HSE06+D3 gives Cd2OTe [I-42d, no. 122] a formation energy per atom of -0.67 eV atom⁻¹. DFT-r2SCAN gives Mg2ZrO4 [C2/m, no. 12] a formation energy per atom of -3.21 eV atom⁻¹.